Simulation summary

When an O atom (bonded to 4 Zn at 1.90 to 2.04 Å) in amorphous-phase InGaZnO4 (defect-free, quenched sample 2) is calculated with r²SCAN with semicore states (remark: such values missed their lab check; a learned potential made the glass), the quadrupole coupling C_Q of ¹⁷O is 2.34 MHz.